HSE06-D3(BJ) on r²SCAN+rVV10 geometries run on O2 (one molecule) on pristine free-standing single-layer InSe (remark: r2SCAN+rVV10 missed its lab check on the few such cases measured; the gas bonds to the opening on its way, and may stay there; the molecule can also react with the sheet; partly strain, at r2SCAN+rVV10's lattice constant) finished: ETS − E_sheet − E_gas for permeation = 3.32 eV, permeation barrier from the physisorbed state = 3.42 eV